the aqueous cleavage of the Si-Si bond of Si(SiH3)F2-SiH3 (a cluster model of silicon) by F⁻, 6 further explicit waters, etchant at 1 mol/L, associative path by ωB97M-V/C-PCM//B3LYP-D4 (remark: this method missed its lab check) → Gibbs free energy of intermediate 3 (bond cleaved, new group on the central atom) relative to the separated reactants at 25 °C 28.9 kJ mol⁻¹, Gibbs energy ΔG of the 2-fold H-transfer transition state TS4 referenced to the separate reactants at 25 °C 26.8 kJ mol⁻¹, product-complex free energy at 25 °C, referenced to the free reactants -139.0 kJ mol⁻¹
trinickel silicide (space group Pm-3m), tantalum diffusion by exchange with a vacancy, substitutional on the Ni site, paired with a Ni vacancy, chemical potentials limited by the elemental phases or spontaneous vacancy formation, competing compounds neglected by PBEsol on r2SCAN geometries (remark: the same calculation in r2SCAN missed its lab check; an upper bound; diffusion in real samples may be far faster) → Q with thermal equilibrium vacancies (Ni-rich limit) 2.45 eV, Q with thermal equilibrium vacancies (Si-rich limit) 1.75 eV
Cu_5/θ-TaN(0001) with 1 ML NH occupying the next N sites, no reaction with the surface by r2SCAN+rVV10 (remark: this method missed its lab check; rests on an intact structure that is metastable against reacting with the surface; the program warned about an electronic state; the slab's magnetism may be an artefact; an idealized termination; the flat form isn't level) → heaped or upright form energy, taken relative to the flat-lying form -0.49 eV
amorphous In-Ga-Zn oxide (In:Ga:Zn = 1:2:1), O atom (bonded to 1 In and 3 Zn; 3.22 Å from the defect) at an O vacancy holding one H (charge -1; as H on metal; the missing O was bonded to 2 In, 1 Ga and 1 Zn; nearest metals Zn at 1.9 Å, In at 2.3 Å, In at 2.3 Å, Ga at 2.5 Å and In at 3.4 Å) by HSE06 on r2SCAN geometries (remark: such values missed their lab check; a learned potential made the glass; it may ionize in a larger cell; metals trap two of the electrons, and in HSE06 such forms are almost never as stable as charge +1) → C_Q(¹⁷O) -2.31 MHz